compound; space group; method; result
EuPd3B; Pm-3m; r²SCAN; "Eu 5d PDOS per atom integrated over occupied states 1.5; europium 5d band centre (filled states only, Fermi level at zero) -3.56 eV; Eu 4f PDOS per atom integrated over occupied states 6.8; europium 4f band centre (filled states only, Fermi level at zero) -0.33 eV; Pd 4d PDOS per atom integrated over occupied states 9.2; palladium 4d band centre (filled states only, Fermi level at zero) -3.59 eV"
LaAuZn; P-6m2; r²SCAN; "La 5d PDOS per atom integrated over occupied states 2.5; lanthanum 5d band centre (filled states only, Fermi level at zero) -2.33 eV; La 4f PDOS per atom integrated over occupied states 0.2; lanthanum 4f band centre (filled states only, Fermi level at zero) -1.73 eV; Au 5d PDOS per atom integrated over occupied states 9.6; gold 5d band centre (filled states only, Fermi level at zero) -4.93 eV"
In4Ba; I4/mmm, No. 139; r²SCAN; "Ba 5p PDOS per atom integrated over occupied states 6.0; barium 5p band centre (filled states only, Fermi level at zero) -14.39 eV; In 5s PDOS per atom integrated over occupied states 1.1; indium 5s band centre (filled states only, Fermi level at zero) -5.75 eV; In 5p PDOS per atom integrated over occupied states 2.2; indium 5p band centre (filled states only, Fermi level at zero) -2.92 eV"
Cr3SBr4Cl3; P3m1, No. 156; r²SCAN+U+rVV10; "Cr 3d PDOS per atom integrated over occupied states 4.5; occupied Cr 3d band centre relative to the VBM -2.34 eV; S 3p PDOS per atom integrated over occupied states 4.5; occupied S 3p band centre relative to the VBM -1.98 eV; Br 4p PDOS per atom integrated over occupied states 5.3; occupied Br 4p band centre relative to the VBM -2.35 eV"
Pd3IrV2; Pmm2, No. 25; r²SCAN; "V 3d PDOS per atom integrated over occupied states 3.8; vanadium 3d band centre (filled states only, Fermi level at zero) -1.90 eV; Ir 5d PDOS per atom integrated over occupied states 8.0; iridium 5d band centre (filled states only, Fermi level at zero) -3.09 eV; Pd 4d PDOS per atom integrated over occupied states 9.2; palladium 4d band centre (filled states only, Fermi level at zero) -3.38 eV"
Cu3RhNi4; P2/c, No. 13; r²SCAN; "Ni 3d PDOS per atom integrated over occupied states 8.8; nickel 3d band centre (filled states only, Fermi level at zero) -2.03 eV; Rh 4d PDOS per atom integrated over occupied states 8.5; rhodium 4d band centre (filled states only, Fermi level at zero) -2.85 eV; Cu 3d PDOS per atom integrated over occupied states 9.7; copper 3d band centre (filled states only, Fermi level at zero) -2.98 eV"
CdSHI; Pmn2_1, No. 31; r²SCAN+rVV10; "I 5p PDOS per atom integrated over occupied states 5.6; occupied I 5p band centre relative to the VBM -1.55 eV"
Tl4OIBr; P2_1/m, No. 11; r²SCAN+rVV10; "Tl 6s PDOS per atom integrated over occupied states 1.8; occupied Tl 6s band centre relative to the VBM -3.69 eV; Tl 6p PDOS per atom integrated over occupied states 0.9; occupied Tl 6p band centre relative to the VBM -2.50 eV; O 2p PDOS per atom integrated over occupied states 4.9; occupied O 2p band centre relative to the VBM -1.76 eV"
Cu4Te3S; Pmn21; r²SCAN; "Cu 3d PDOS per atom integrated over occupied states 9.7; copper 3d band centre (filled states only, Fermi level at zero) -2.71 eV; Te 5s PDOS per atom integrated over occupied states 1.8; tellurium 5s band centre (filled states only, Fermi level at zero) -11.32 eV; Te 5p PDOS per atom integrated over occupied states 4.5; tellurium 5p band centre (filled states only, Fermi level at zero) -2.79 eV"
Zr5PtGa2; I4/mcm; r²SCAN; "Ga 4p PDOS per atom integrated over occupied states 2.5; gallium 4p band centre (filled states only, Fermi level at zero) -2.19 eV"
Pd9Sc2La; P4/mmm, No. 123; r²SCAN; "La 5d PDOS per atom integrated over occupied states 2.2; lanthanum 5d band centre (filled states only, Fermi level at zero) -2.96 eV; La 4f PDOS per atom integrated over occupied states 0.3; lanthanum 4f band centre (filled states only, Fermi level at zero) -2.47 eV; Sc 3d PDOS per atom integrated over occupied states 1.7; scandium 3d band centre (filled states only, Fermi level at zero) -2.57 eV"
C12H12BrPS; P-1, No. 2; r²SCAN+rVV10; "C 2p PDOS per atom integrated over occupied states 3.1; H 1s PDOS per atom integrated over occupied states 0.7; occupied H 1s band centre relative to the VBM -5.40 eV; P 3p PDOS per atom integrated over occupied states 2.6; S 3p PDOS per atom integrated over occupied states 4.7; occupied S 3p band centre relative to the VBM -1.21 eV"
BiSnPd5; P4/mmm, No. 123; r²SCAN; "Bi 6s PDOS per atom integrated over occupied states 1.7; bismuth 6s band centre (filled states only, Fermi level at zero) -11.70 eV; Bi 6p PDOS per atom integrated over occupied states 3.2; bismuth 6p band centre (filled states only, Fermi level at zero) -3.77 eV"
GaAg4Y5; P4/mmm, No. 123; r²SCAN; "Ga 4p PDOS per atom integrated over occupied states 2.4; gallium 4p band centre (filled states only, Fermi level at zero) -1.99 eV"
PdCu2O4; C2/m, No. 12; r²SCAN+U; "Cu 3d PDOS per atom integrated over occupied states 9.2; occupied Cu 3d band centre relative to the VBM -4.17 eV; Pd 4d PDOS per atom integrated over occupied states 7.9; occupied Pd 4d band centre relative to the VBM -4.46 eV; O 2p PDOS per atom integrated over occupied states 5.0; occupied O 2p band centre relative to the VBM -4.08 eV"
BaBAsO5; P3121; r²SCAN; "Ba 5p PDOS per atom integrated over occupied states 5.9; occupied Ba 5p band centre relative to the VBM -10.18 eV; B 2p PDOS per atom integrated over occupied states 1.1; occupied B 2p band centre relative to the VBM -5.93 eV; As 4s PDOS per atom integrated over occupied states 0.5; occupied As 4s band centre relative to the VBM -8.76 eV"
CoMnP; Pnma, No. 62; r²SCAN; "Mn 3d PDOS per atom integrated over occupied states 5.7; manganese 3d band centre (filled states only, Fermi level at zero) -2.80 eV; Co 3d PDOS per atom integrated over occupied states 8.0; cobalt 3d band centre (filled states only, Fermi level at zero) -2.34 eV; P 3p PDOS per atom integrated over occupied states 3.8; phosphorus 3p band centre (filled states only, Fermi level at zero) -5.71 eV"
Ba2As6O11; P-1, No. 2; r²SCAN; "Ba 5p PDOS per atom integrated over occupied states 5.9; occupied Ba 5p band centre relative to the VBM -10.84 eV; As 4s PDOS per atom integrated over occupied states 1.3; occupied As 4s band centre relative to the VBM -7.00 eV; As 4p PDOS per atom integrated over occupied states 1.8; occupied As 4p band centre relative to the VBM -3.86 eV"
Cd3Na2Si3O10; C2/c, No. 15; r²SCAN; "Cd 4d PDOS per atom integrated over occupied states 9.9; occupied Cd 4d band centre relative to the VBM -6.11 eV; Si 3p PDOS per atom integrated over occupied states 0.9; occupied Si 3p band centre relative to the VBM -4.14 eV; O 2p PDOS per atom integrated over occupied states 5.2; occupied O 2p band centre relative to the VBM -2.51 eV"
InNb4B2P; P-6m2, No. 187; r²SCAN; "B 2p PDOS per atom integrated over occupied states 2.4; boron 2p band centre (filled states only, Fermi level at zero) -2.87 eV; P 3p PDOS per atom integrated over occupied states 3.5; phosphorus 3p band centre (filled states only, Fermi level at zero) -3.82 eV"
Zr2Pb4Sb2O13; Imm2, No. 44; r²SCAN; "Pb 6s PDOS per atom integrated over occupied states 1.8; occupied Pb 6s band centre relative to the VBM -5.49 eV; Pb 6p PDOS per atom integrated over occupied states 1.0; occupied Pb 6p band centre relative to the VBM -2.88 eV; Zr 4d PDOS per atom integrated over occupied states 1.7; occupied Zr 4d band centre relative to the VBM -3.06 eV"
Na2Co2(C2O4)3·2H2O; P2_1/c, No. 14; r²SCAN+U+rVV10; "Co 3d PDOS per atom integrated over occupied states 7.2; occupied Co 3d band centre relative to the VBM -2.11 eV; H 1s PDOS per atom integrated over occupied states 0.4; occupied H 1s band centre relative to the VBM -7.81 eV; C 2p PDOS per atom integrated over occupied states 1.9; occupied C 2p band centre relative to the VBM -6.86 eV"
Pr4NS3Cl3; P6_3mc, No. 186; r²SCAN; "Pr 5d PDOS per atom integrated over occupied states 1.6; occupied Pr 5d band centre relative to the VBM -2.59 eV; N 2p PDOS per atom integrated over occupied states 4.0; occupied N 2p band centre relative to the VBM -0.94 eV; S 3p PDOS per atom integrated over occupied states 4.8; occupied S 3p band centre relative to the VBM -1.36 eV"
YMg2Ni2; I4/mmm; r²SCAN; "Y 4d PDOS per atom integrated over occupied states 2.2; yttrium 4d band centre (filled states only, Fermi level at zero) -2.22 eV; Ni 3d PDOS per atom integrated over occupied states 9.0; nickel 3d band centre (filled states only, Fermi level at zero) -1.74 eV"